According to rVV10, At2Br [C2] has a bulk modulus B of 15 GPa.
According to hybrid DFT (HSE06), the point defect Se_As (site 4 of 4) in monoclinic In7GaAs4Sb4 [Pm] (1/8 substitution) has a calculated HOMO-LUMO energy gap ΔEHL of 0.000 eV.
According to TM, a neutral Zn vacancy (site 2 of 5) in Cd2Zn5S6Se [R3m] (42-atom cell) (remark: doubtful: the moment doesn't fit the electron count, so bands are partly filled on this k-mesh) has a total spin magnetic moment of the cell of 1.205 μ_B and a maximum site-projected spin moment of 0.195 μ_B.
At the r2SCAN+rVV10 level, tetragonal CaCoNiGe2(100) [I-4m2] (7.9 Å thick film) shows an electron work function of 4.2 eV.
At the DFT (r2SCAN) level, Ba3Ag3Al2CdGe6 [F222] shows an average volume per atom of 23 Å3/atom.
According to DFT (r2SCAN), orthorhombic Hf2ZrN(100) [Cmmm] (4.8 Å thick film) has a density of electronic states g(E) within roughly 0.2 eV on either side of the Fermi level of 1.088 states/eV per atom.
At the DFT (r2SCAN) level, Ti4RhCo [P4/mmm] shows an average volume per atom of 15 Å3/atom.
According to hybrid DFT (HSE06), the point defect Zr_Au in B11 TiAu (1/16 substitution) has an energy of substitution of 1.6 eV.
At the DFT (PBEsol) level, the (110) surface of Heusler Co2MnGa [Fm-3m] (8.0 Å film) shows an avg. NN distance rNN of 2.392 Å, a vertical distance between the film's topmost and bottommost nuclei of 6.260 Å and a shortest interatomic contact of 2.339 Å.
At the DFT (r2SCAN) level, trigonal Sr3Ag2Zn2P4 [P-3m1] shows a unit-cell parameter a of 4.291 Å and a lattice parameter c of 15.37 Å.
According to MS-B86bl, the (101) surface of Mn2AgAl3 [P4/mmm] (10.7 Å film) has a density of electronic states g(E) within roughly 0.2 eV on either side of the Fermi level of 0.487 states/eV per atom, a spin polarization near the Fermi level of -17.88 % and a maximum site-projected spin moment of 3.836 μ_B.
At the TM level, tetragonal SrPt4Ge2 [P42/mnm] shows a density of electronic states g(E) within roughly 0.4 eV on either side of the Fermi level of 0.423 states/eV per atom.
According to hybrid DFT (HSE06), the point defect F_O (site 1 of 3) in monoclinic MnZn2O3 [Cc] (1/18 substitution) (remark: doubtful) has a total spin magnetic moment of the cell of 0.250 μ_B and a maximum site-projected spin moment of 4.485 μ_B.
According to DD-RSH-CAM, ZnGa2S2Te2 [P1] has a calculated band gap Eg of 2.4 eV.
According to DFT (PBEsol), orthorhombic LaFe2C2(010) [Fddd] (4.3 Å thick film) has a density of electronic states g(E) within roughly 0.2 eV on either side of the Fermi level of 0.842 states/eV per atom.
At the DFT (r2SCAN) level, the point defect Ge_Ga (site 2 of 2) in tetragonal Ti4AuGa3 [P4/mmm] (1/12 substitution) shows an energy of substitution of 0.0 eV.